DFT results

We ran rev-vdW-DF2 on the band of the rock of CH3 bonded to C (the lower in wavenumber of 2 such; 4 modes per cell) at the reacting site after the step O-H* + Ru(EtCp)(dmpd) → O-Ru(dmpd)* + EtCpH (dmpd = 2,4-dimethylpentadienyl) on alpha-cristobalite SiO2 (101) surface carrying 4.9 × 10¹⁴ single silanols/cm² (simulation cell of 1.6 nm²) (remark: not checked against measurements; the product may have lower forms) and found that its infrared intensity (per cell, field normal to the surface) is 53 km/mol. When 2H-MoS2 (P63/mmc) with N on 2.08% of the S sites (7.7×10²⁰ cm⁻³) (bulk layered crystal, periodic array of neutral dopants, at the undoped r2SCAN+rVV10 lattice, no spin-orbit coupling) is calculated with TASK on r2SCAN+rVV10 geometries (remark: the same calculation in HSE06 missed its lab check), the optical effective mass (undoped host with as many holes in jellium) is 0.824 m_e and the unscreened plasma energy (undoped host with as many holes in jellium) is 1.13 eV. When CH3C(CH)OH* → CH3C(CH)O* + H*, Al/Cu-terminated η2-CuAl(001), axes b < c < a is calculated with rev-vdW-DF2, the O-H distance in the transition state (breaking bond) is 1.31 Å, the magnitude of the transition state's imaginary frequency (rigid slab) is 1349 cm-1, the net Bader charge on the adsorbate in the transition state is -1.51 e and the zero-point correction to the forward barrier is -0.18 eV. We ran TASK on r2SCAN geometries on the F-43m BP host with magnesium incorporated at 1.56% of the boron lattice positions (6.7×10²⁰ cm⁻³) (periodic neutral impurities, r2SCAN lattice of the undoped host, spin-orbit coupling neglected) (remark: not checked against measurements; its carriers are neither clearly free nor bound; the valence band edge is ill-defined) and found that its computed mean energy of the impurity band in the gap (above the valence band edge) is 0.05 eV, its computed bottom of the impurity band in the gap (above the valence band edge) is -0.08 eV, its computed top of the impurity band in the gap (above the valence band edge) is 0.25 eV, its filling of the impurity band in the gap is 62 %, its share on Mg of the impurity band in the gap is 3 % and its share on Mg's neighbors of the impurity band in the gap is 25 %.